Calculated properties

According to DFT (r2SCAN), a neutral Ga_P center (site 3 of 3) in Ga3P2As (C222) (24-atom host supercell) has a mean outward shift of the defect site's first shell of neighbours of 0.069 Å and a largest shift of a host atom of 0.105 Å.
According to DFT (PBEsol), a neutral V_Si center (next to 4 Si) in ordered Sn0.5Ge0.125Si0.375 (R3m) (32-atom host supercell) has a mean outward shift of the defect site's first shell of neighbours of -0.454 Å and a largest shift of a host atom of 1.458 Å.
According to DFT (r2SCAN), a neutral V_Au center (next to 1 Au, 4 In and 3 Sn) in Au4In3Sn2Sb (P3m1) (30-atom host supercell) has a mean outward shift of the defect site's first shell of neighbours of -0.143 Å and a largest shift of a host atom of 0.216 Å.
According to DFT (r2SCAN), a neutral V_P center (site 4 of 8) in ordered Ga0.125Al0.875P (P3m1) (64-atom host supercell) has a mean outward shift of the defect site's first shell of neighbours of -0.158 Å and a largest shift of a host atom of 0.380 Å.
According to DFT (r2SCAN), a neutral Sb vacancy (site 2 of 2) in La8Sb5Te (I-4) (28-atom cell) has a mean outward shift of the defect site's first shell of neighbours of 0.030 Å and a largest shift of a host atom of 0.082 Å.
According to DFT (r2SCAN), a neutral V_Sr center in SrY2Al9 (R-3m) (48-atom host supercell) has a mean outward shift of the defect site's first shell of neighbours of -0.082 Å and a largest shift of a host atom of 0.350 Å.
According to DFT (r2SCAN), a neutral Ge_As center in Hf6GeAs2 (P31m) (27-atom host supercell) has a mean outward shift of the defect site's first shell of neighbours of -0.002 Å and a largest shift of a host atom of 0.007 Å.
According to DFT (r2SCAN), a neutral V_Sc center in ScIr2NiB (P4/mmm) (30-atom host supercell) has a mean outward shift of the defect site's first shell of neighbours of 0.011 Å and a largest shift of a host atom of 0.041 Å.